crystal  symmetry  method  remark  net magnetic moment μ [μ_B/atom]
cubic Hf-Ag compound Hf3Ag  Pm-3m  r2SCAN  the magnetic order is undecided  0.00
rhombohedral PdBr2 (palladium bromide)  R-3  r2SCAN  -  0.00